bare Ru(0001) surface, reaction C6H15O3Si* → C6H14O3Si + H* at a full inhibitor layer of trimethoxy(propyl)silane (bound by Si(nPr)(OMe)3 → SiC6H15O3* + ½ H2; 1.9 per nm²), supercell area of 1.57 nm²
functional: transition-state theory on optB88-vdW//r2SCAN+rVV10
remark: r2SCAN+rVV10 missed its lab check on layers' densities and losses
Arrhenius activation energy of the forward reaction (250 °C): 0.65 eV
log10 of the rate constant of the forward reaction in s⁻¹ (250 °C): 7.1
log10 of the reverse rate constant in s⁻¹ (250 °C): 6.3
Arrhenius activation energy of desorption of the gaseous product (250 °C): 1.86 eV
log10 of the rate constant of desorption of the gaseous product in s⁻¹ (250 °C): 3.8

bare Cu(111), reaction C5H9O2* → C4H9* + CO2 at a full inhibitor layer of pivalic acid (bound by tBuCOOH → C5H9O2* + ½ H2; 3.4 per nm²), 1.48 nm² cell
functional: transition-state theory on r2SCAN+rVV10
remark: this method missed its lab check on layers' densities and losses; with estimated vibrations
Arrhenius activation energy of the forward reaction (250 °C): 2.71 eV
log10 of the prefactor of the forward reaction in s⁻¹ (250 °C): 13.1
log10 of the rate constant of the forward reaction in s⁻¹ (250 °C): -12.9

hydroxylated monoclinic HfO2(-111), with 2.3 terminal OH and 2.3 bridging OH per nm², reaction C3H9OSi* + H* → C3H10OSi at a full inhibitor layer of (dimethylamino)trimethylsilane (bound by SiMe3(NMe2) + H* → SiC3H9* + C2H7N; 3.1 per nm²), 1.31 nm² cell
functional: transition-state theory on ωB97M-V//r2SCAN+rVV10
remark: r2SCAN+rVV10 missed its lab check on layers' densities and losses; a lower path may exist
Arrhenius activation energy of the forward reaction (250 °C): 0.93 eV
log10 of the rate constant of the forward reaction in s⁻¹ (250 °C): 4.5
log10 of the reverse rate constant in s⁻¹ (250 °C): 10.4

bare Mo(110) surface, reaction C8H17S* → C8H17* + S* at a full inhibitor layer of 1-octanethiol (bound by OctSH → C8H17S* + ½ H2; 5.9 per nm²), supercell area of 1.54 nm²
functional: transition-state theory on rev-vdW-DF2//r2SCAN+rVV10
remark: r2SCAN+rVV10 missed its lab check on layers' densities and losses; with estimated vibrations
Arrhenius activation energy of the forward reaction (250 °C): 0.65 eV
log10 of the rate constant of the forward reaction in s⁻¹ (250 °C): 7.1
log10 of the forward rate per site in s⁻¹, ignoring the reverse reaction (250 °C): 7.1

bare TiN(100) surface, reaction C2H6ClSi* → CH3* + CH3ClSi* at a full inhibitor layer of dichlorodimethylsilane (bound by SiMe2Cl2 → SiC2H6Cl* + Cl*; 1.7 per nm²), supercell area of 1.78 nm²
functional: transition-state theory on r2SCAN+rVV10
remark: this method missed its lab check on layers' densities and losses; with estimated vibrations
Arrhenius activation energy of the forward reaction (250 °C): 1.69 eV
log10 of the prefactor of the forward reaction in s⁻¹ (250 °C): 13.2
log10 of the rate constant of the forward reaction in s⁻¹ (250 °C): -3.1
log10 of the forward rate per site in s⁻¹, ignoring the reverse reaction (250 °C): -3.1